formula, space group, case, expt., theory, remark, result
ordered AlP0.2As0.8, No. 119, -, -, GFN1-xTB (tight binding), without LO-TO splitting, top zone-centre optical mode 411 cm^-1
TaNbMo2, Imm2, -, -, PET-OMat-S (machine-learned potential), -, V/N 16.9 A^3/atom
Zr3SSe5, No. 156, -, -, GW (G0W0 from PBE), -, computed electronic band gap 0.86 eV
Hf2Zr5CN6, No. 8, +2.4% (001) biaxial strain, -, PET-OMat-S (machine-learned potential), -, V/N 12.5 A^3/atom
ordered GeS0.5Se0.5, No. 11, +3.6% (001) biaxial strain, -, rev-vdW-DF2, -, me* 0.28 mₑ
defect chalcopyrite ZnGa2S4, -, -, -, PBE+D3(BJ), -, computed electronic band gap 2.42 eV
KSrZrNbO6, No. 129, +1.5% (001) biaxial strain, -, DFT-PBEsol, -, computed electronic band gap 1.00 eV
Fe6TeSe5, No. 155, -, -, DFT-PBE, -, E_form -0.15 eV/atom
ordered In0.5Ga0.5As0.375Sb0.625, No. 25, -, -, PET-OMat-S (machine-learned potential), without LO-TO splitting, top zone-centre optical mode 219 cm^-1
YCo5, P6/mmm, -1.5% biaxial strain in the (0001) plane, "unstrained YCo5 (CaCu5 type, P6/mmm): saturation moment per atom = 1.37 μB (1.4 K)", DFT-PBEsol, -, magnetic moment per atom 1.12 μB/atom
Ni3Sn4, C2/m, +1% uniaxial strain along [010], -, PET-MAD-S 1.6 (machine-learned potential), -, strain energy per atom 0.535 meV atom⁻¹; tension-positive uniaxial stress 0.983 GPa
ZnO, -, "isolated sheet, +0.75% in-plane biaxial strain", -, DFT-PBEsol, -, mean nearest-neighbour (NN) spacing 2.004 Å; z_max − z_min of the atomic positions 0.000 Å; minimum distance from O to its nearest neighbors 2.004 Å; maximum distance from O to its first-shell neighbors 2.004 Å
ordered YSc2.5Ga0.5N4, No. 123, -, -, SevenNet-l3i5 (machine-learned potential), -, V/N 12.2 A^3/atom
YAgV3O8, No. 156, -, -, PBE+U, -, largest on-site spin moment 1.050 μB
BaSnN2C2S2Cl2, No. 6, +1.6% (001) biaxial strain, -, DFT-PBEsol, -, computed minimum direct band gap 2.764 eV
ordered Sn0.25Ge0.25Si0.5O2, No. 6, -1.5% (001) biaxial strain, -, HSE06@PBE, -, computed electronic band gap 4.44 eV
In2PI, No. 156, +1.6% (0001) biaxial strain, -, PBEsol+D3(BJ), -, DOS within ~0.4 eV of EF 0.222 states/eV per atom
SnGe3Se4, Pm, +1.5% biaxial strain in the (001) plane, -, rev-vdW-DF2, -, maximum distance from Sn to its first-shell neighbors 2.799 Å; ε⊥ (normal to the (001) plane) -0.655 %
Co6TiSiGe5, P6mm, -0.75% uniaxial strain along [0001], -, MACE-MPA-0 (machine-learned potential), -, strain energy per atom 0.756 meV atom⁻¹; tension-positive uniaxial stress -2.531 GPa
Mg4VN4, No. 215, "AFM, alternating (110) planes", -, DFT-PBEsol, -, theoretical density 3.113 g/cm^3; mean nearest-neighbour (NN) spacing 2.043 Å
ordered Ge0.5Si0.5O2, No. 216, pressurized to 5 GPa, -, PET-OMat-S (machine-learned potential), without LO-TO splitting, top zone-centre optical mode 1190 cm^-1
ordered InSe0.875S0.125, No. 8, -, -, PBE+D3(BJ), -, theoretical density 5.396 g/cm^3; mean nearest-neighbour (NN) spacing 2.637 Å; unit cell dimension a 33.82 Å; lattice constant b 4.019 Å; c lattice constant 6.956 Å; conventional-cell β 101.9 deg
MgCdZn3O5, R3m, -, -, DFT-PBE, -, unit cell dimension a 3.325 Å; c lattice constant 41.34 Å; theoretical density 5.197 g/cm^3; mean nearest-neighbour (NN) spacing 2.010 Å; minimum distance from Cd to its nearest neighbors 2.179 Å; maximum distance from Cd to its first-shell neighbors 2.232 Å
ordered Sc0.5In0.5N, No. 65, -, -, DFT-PBEsol, -, V/N 11.9 A^3/atom
pyrite-type CdSe2, -, -1% (001) biaxial strain, -, HSE06@PBE, -, computed minimum direct band gap 1.638 eV
GdCo4As2, P42/mnm, -, -, PBE+U, -, unit cell dimension a 7.297 Å; c lattice constant 3.704 Å
NbSi2C3, P3m1, -, -, MACE-MPA-0 (machine-learned potential), -, lowest Γ-point phonon frequency excluding acoustic modes (imaginary reported as negative) 65.99 cm^-1
MnTaS4, P-6m2, at 0.5 GPa, -, rev-vdW-DF2, -, V/N 17.5 A^3/atom
berndtite (SnS2), No. 164, [11-20]–[0001] shear strain: +0.75%, -, MACE-MPA-0+D3(BJ) (machine-learned potential), -, lowest Γ-point phonon frequency excluding acoustic modes (imaginary reported as negative) 200.1 cm^-1
TiNi, No. 129, -, -, DFT (LDA), -, electronic density of states at the Fermi level N(EF) 1.135 states/eV per atom; mean magnitude of the group velocity on the Fermi surface 2.084 10⁵ m/s
ZrTi3O8, Cm, -, -, DFT-PBE, doubtful, me* 2.26 mₑ
TiGeO4, No. 216, pressurized to 4.5 GPa, -, rigid-ion Morse (force field), -, lowest Γ-point phonon frequency excluding acoustic modes (imaginary reported as negative) -84.93 cm^-1